First-principles data

L12 Pt₃Sn(111) slab by r2SCAN meta-GGA (remark: on (111), nearest to Pt) -> adsorption energy ΔE_ads of H₂S dissociated into neighboring fragments, calculated with r2SCAN -0.94 eV
Y₂(CN₂)₃(011̄2) slab [R3̄c] by r2SCAN meta-GGA -> ionization potential 6.18 eV